Crystal & System & Theory & Remark & Ionization energy shift with respect to the bare film (referenced to the bulk band edge, average of both faces) [eV] \\
\hline
a free-standing (110) film of 2 cation layers cut from tetragonal (P42/nmc) ZrO2 & indexed on a 3.6 × 3.6 × 5.2 Å cell, with 2 H2O taken up on each face per 26 Å² cell & HSE06 on r2SCAN+rVV10 geometries & not checked against measurements; the bare film was held to its symmetry; sensitive to the arrangement of H & -1.49 \\
free-standing (010) slab of polar orthorhombic (Pca21) HfO$_{2}$ with 6 cation layers & polar c axis, coverage of 2 HCl per 26 Å² on each face & one-shot HSE06 on r2SCAN+rVV10 orbitals and geometries & not checked against measurements; sensitive to the arrangement of H & 0.91 \\
isolated slab with 8 metal-atom layers built from bulk P42/nmc Hf$_{0.5}$Zr$_{0.5}$O$_{2}$ in the (101) orientation & indices defined for lattice constants 3.6, 3.6, 5.2 Å, hafnium and zirconium occupying alternate planes, double-sided adsorption with 4 H$_{2}$O per side in a 45 Å² cell & one-shot HSE06 on r2SCAN+rVV10 orbitals and geometries & not checked against measurements; sensitive to the arrangement of H & -1.82 \\